Computed values

We ran GGA-PBEsol on half-Heusler DyAuPb and found that its net magnetization is 1.60 μB per atom. When the manganese platinum oxide MnPtO4 [C2/m] is calculated with mBJ, the net magnetization is 0.50 μB per atom. When V2CrS4Se2 [P3m1] (+0.75% isotropic strain within the (0001) plane) is calculated with r2SCAN+rVV10, the net magnetization is 0.43 μB per atom. When EuNi2Ga [P63/mmc] is calculated with PBEsol+SOC, the net magnetization is 1.70 μB per atom. We ran GGA-PBEsol on V2Cu3Ni3 [Pmmm] (+2.4% uniaxial strain along [010]) and found that its net magnetization is 0.63 μB per atom. We ran AM05 on BaMn2As2O [P4/mmm] (moments aligned ↑↑↓) and found that its net magnetization is 0.38 μB per atom. We ran rSCAN on MnFePtNi [P4mm] (remark: not the ground state) and found that its net magnetization is 2.11 μB per atom. We ran r2SCAN+rVV10 on the copper chromium tantalum sulfide Cu2Cr3TaS8 [R-3m] (remark: not the ground state) and found that its net magnetization is 0.64 μB per atom. We ran HSE06 on the potassium manganese bismuth chloride KMnBiCl6 [P312] (ferromagnetic) and found that its net magnetization is 0.56 μB per atom. When VS [P63mc] (spins parallel) is calculated with HSE06, the net magnetization is 1.50 μB per atom. When Mo2IrO6 [P-3m1] is calculated with r²SCAN (remark: not the ground state), the net magnetization is 0.44 μB per atom. When the lanthanum cobalt germanide LaCoGe [P4/nmm] (AFM stacking of FM (100) layers) is calculated with HSE06, the net magnetization is 0.00 μB per atom. We ran MS-B86bl on the manganese nickel indium nitride MnNi2InN [P4/mmm] and found that its net magnetization is 0.60 μB per atom. When the lutetium manganese germanide LuMn2Ge2 [I4/mmm] is calculated with LAK, the net magnetization is 1.47 μB per atom. In the lab, MnSe2 (P-3m1) shows a saturation moment per atom of 1.3 μB (monolayer, film, approximate, MBE-grown on GaSe-seeded GaAs). When the manganese selenide MnSe2 [P-3m1] (moments aligned ↑↑↓) is calculated with LDA+SOC, the net magnetization is 0.29 μB per atom. When the sodium manganese bismuth oxide Na3Mn2BiO6 [C2] (ε_biax = +2.25% in the (001) plane, all other strains zero) is calculated with GGA-PBEsol, the net magnetization is 0.00 μB per atom. When the indium iron gallium fluoride InFeGaF6 [C2] (↑↑↓↓) is calculated with r²SCAN, the net magnetization is 0.00 μB per atom. When UAl2 [Fd-3m] (+2% uniaxial strain along [001]) is calculated with HSE06, the net magnetization is 1.08 μB per atom. We ran BEEF-vdW on Mn3Pd4In intermetallic [I4/mmm] (at 8 GPa) (remark: not the ground state; doubtful: it relaxed to a cell whose proportions differ from the given one's by over 8%) and found that its net magnetization is 1.64 μB per atom. We ran r²SCAN on the titanium aluminum tantalum oxide TiAlTa2O8 [P2] and found that its net magnetization is 0.08 μB per atom. We ran r²SCAN on MnPd7 intermetallic [I4/mmm] and found that its net magnetization is 0.00 μB per atom. We ran HSE06 on Ti2CuAl3 [P63/mmc] (+1.2% shear strain between [11-20] and [0001]) and found that its net magnetization is 0.31 μB per atom. When ordered CrSeCl0.5I0.5 [Pmm2] (+2% isotropic strain within the (001) plane) is calculated with LDA+U, the net magnetization is 1.01 μB per atom. We ran GGA-PBEsol on Ir2Co3PtAl2 intermetallic [Pmmm] (ε_biax = +1% in the (001) plane, all other strains zero) and found that its net magnetization is 0.62 μB per atom. We ran GGA-PBEsol on double perovskite La2ZnIrO6 (at 7.5 GPa) and found that its net magnetization is 0.09 μB per atom. We ran HSE06 on the rhenium iron silicide ReFe2Si3 [Cmmm] and found that its net magnetization is 0.84 μB per atom. When MnFe3PtNi [Pmm2] (at 2.5 GPa) is calculated with GAM, the net magnetization is 2.17 μB per atom. We ran mBEEF on MnCu2SO6 [R3] and found that its net magnetization is 0.69 μB per atom. When TaCo8 intermetallic [I4/mmm] is calculated with GGA-PBEsol, the net magnetization is 1.08 μB per atom. We ran optB88-vdW on VMnIrRh intermetallic [Pmmm] (remark: doubtful) and found that its net magnetization is 0.40 μB per atom. We ran PBEsol+SOC on the silver copper oxide Ag2Cu2O3 [I41/amd] (at 9 GPa) (remark: doubtful) and found that its net magnetization is 0.06 μB per atom. We ran rSCAN on MnNi6In intermetallic [P4/mmm] and found that its net magnetization is 0.80 μB per atom.